1. single Mo adatom on Mg-substituted Cu(111) (Mg in 1/4 of the top layer): r2SCAN+rVV10 (remark: this method missed its lab check on metal adatoms; the added element's arrangement is assumed) atomic adsorption energy with respect to the isolated atom (negative means binding) -2.728 eV
2. (Mg, Ge)-codoped w-GaN with Mg on 25% and Ge on 25% of cation sites, fully relaxed, single Ga24Mg12Ge12N48 SQS, single domain: LDA (remark: not checked against measurements) e33 1.00 C/m2, e31 -0.48 C/m2, e15 -0.32 C/m2, e31,f piezoelectric coefficient of a substrate-clamped film -0.76 C/m2
3. 0.25 ML O(fcc)/Ir(111)-(2×2), Cl atom (in Cl2Si; bonded to Si, and to Ir of the surface) of reacted SiHCl3 (split into Cl2Si (on Ir and O), H (on O) and Cl (on Ir)), adsorbate coverage of 0.98 per nm²: RPBE ΔSCF on r2SCAN+rVV10 geometries (remark: not checked against measurements; other products may be lower) Cl 2p3/2 binding energy shift relative to Cl bonded to Si in gas-phase SiHCl3 (work function of the adsorbate-free surface added) -2.08 eV
4. the gas-phase reaction PMe2(NH2) → PMe2 + NH2: a collision-limit estimate on PBE0-D3(BJ) (remark: not checked against measurements) log10 of the upper limit to the high-pressure-limit rate constant (s⁻¹) at 200 °C -17.9, log10 of the upper limit to the high-pressure-limit rate constant (s⁻¹) at 300 °C -11.6, log10 of the upper limit to the high-pressure-limit rate constant (s⁻¹) at 400 °C -7.2
5. W(110) with 8.0 F per nm² on its terrace, etch step *WO2 + *F → WO2F(g) (the W is an adatom, and takes F from the terrace), 1.13 nm² cell: RPBE//r2SCAN+rVV10 (remark: not checked against measurements; a higher saddle may lie on the way) barrier height 1.04 eV, reverse reaction barrier with the products still adsorbed 1.11 eV
6. CH4 adsorbed on an amorphous Al2O3 surface carrying 7.2 F per nm², adsorbed without dissociation, 0.90/nm²: r2SCAN+rVV10 (remark: one small patch, and a learned potential made the glass; the surface is metastable, as it has a lower form) deformation energy of the surface 0.04 eV, molecular deformation energy on adsorption 0.02 eV, interaction energy of the deformed adsorbate and surface -0.34 eV, nonlocal dispersion component of E_ads -0.11 eV, zero-point vibrational energy difference upon adsorption 0.05 eV, highest normal-mode wavenumber of the adsorbate in the harmonic approximation 3172 1/cm
7. β-silicon nitride (#176), Ge-for-Si substitution complexed with a H interstitial defect, charge -1, Cs symmetry, local vibrational mode: the highest of 2, mainly a stretch of N-H: RPBE at r2SCAN's lattice harmonic frequency 3466 1/cm
8. gas-phase dissociative electron attachment e⁻ + Si(NMe2)2(NEtMe) → Si(NMe2)(NEtMe) + NMe2⁻: ωB97M-V//ωB97X-D3(BJ) (remark: not checked against measurements) thermochemical reaction threshold ΔE(0 K) 1.40 eV
9. the reaction Ni(acac)* → Ni(CH3C(O)CHC(CH2)O)* + H* on Ni/Si-terminated NiSi(111), acac: acetylacetonate: r2SCAN+rVV10//rev-vdW-DF2 (remark: this method puts whole depositions too far uphill) ΔE_r (each adsorbed species calculated separately) -0.12 eV
10. reaction Co(EtCp)* + H* → Co* + EtCpH* on Co(0001), EtCpH: 1-ethylcyclopentadiene: rev-vdW-DF2 (remark: this method missed its lab check; only an estimate, as no saddle converged) activation energy relative to the separately adsorbed reactants 2.02 eV
11. the Σ61 (954)[-111] symmetric tilt grain boundary in fcc Al: r2SCAN (remark: not checked against measurements) work of separation 1.54 J/m^2
12. fcc nickel, Ru–vacancy pair, lowest-energy structure on the migration pathway: PBEsol local moment of the impurity atom 0.7 μ_B, difference in total spin moment between the defective and perfect supercells, M(defect) − M(perfect) 0.2 μ_B